Computed values

Q: What does MACE-MPA-0 (machine-learned potential) give for WRuSi (F-43m) (remark: without LO-TO splitting)?
A: The highest Γ-point phonon frequency is 266 cm-1.